Computed values

According to rev-vdW-DF2, Fe₄STe₃ (space group P4mm) (+4.5% equibiaxial strain in (001)) has a magnetic moment per atom of 0.50 μB/atom.
At the rev-vdW-DF2 level, demicheleite-(Br) (bismuth thiobromide) (+1.2% equibiaxial strain in (010)) shows a calculated energy gap of 1.91 eV. In the lab, unstrained BiSBr (Pnma) shows an optical gap of 1.96 eV (optical absorption).
At the SOGGA level, Pd₃Co₄Ni (space group Pm) (remark: doubtful: it includes the strain energy of another functional's geometry) shows an E_f of 0.06 eV/atom.
According to PET-OMat-S+D3(BJ) (machine-learned potential), InGaPSb (space group P222₁) (+3% equibiaxial strain in (001)) has a volume of 27.8 A^3/atom.
According to DFT (r2SCAN), CdSnAsP (space group Ama2) (ordered, space group C2, 58% unlike pairs) has a volume of 26.9 A^3/atom.
At the DFT (r2SCAN) level, HgCd₆S₇ (space group R3m) shows an E_f of -0.71 eV/atom.
According to DFT (r2SCAN), LiVTe₂ (space group P6₃/mmc) has a calculated smallest direct gap of 0.486 eV.
According to HSE12, ScCrW4 (space group Cm) (at 3 GPa) has a N(E) within ~0.2 eV of E_F of 0.490 states/eV per atom.
At the PET-OMat-S (machine-learned potential) level, NiGa2P3 (space group Cm) shows an E_f of -0.23 eV/atom.
At the DFT (PBEsol) level, Ru₆Al₅Ga₃ (space group Pm) shows an E_f of -0.39 eV/atom.
According to DFT (PBEsol), AuSnSb (space group P3m1) has a N(E) within ~0.2 eV of E_F of 0.437 states/eV per atom, an average electron speed at the Fermi level of 11.14 10⁵ m/s, a polycrystalline shear modulus in the Voigt-Reuss-Hill approximation of 16.14 GPa, a Hill Young's modulus E_H of 44.59 GPa, a Poisson's ratio (Voigt–Reuss–Hill average) of 0.382 and a polycrystalline longitudinal elastic wave velocity v_l of 2.917 km/s.
According to hybrid DFT (HSE06), Na₂SnTe₃ (space group Cmc2₁) has a calculated smallest direct gap of 1.777 eV.
At the DFT (r2SCAN) level, Ba₄NiBiO₈ (space group Cmmm) shows a volume of 16.0 A^3/atom.
At the DFT (PBEsol) level, MoIr (space group Pnma) (-3% uniaxial deformation along [001], cell otherwise fixed) shows a N(E) within ~0.4 eV of E_F of 0.736 states/eV per atom, a ΔE vs. the undeformed cell of 26.02 meV per atom and an axial stress under uniaxial loading (tensile positive) of -19.25 GPa.
According to r2SCAN+D4, C₁₆H₂₈CuN₂O₂ (space group C2/c) has a maximum spin magnetic moment on a single atom of 0.614 μB.
According to MS1, WPt₄SSe₉ (space group P3m1) has a N(E) within ~0.4 eV of E_F of 0.212 states/eV per atom.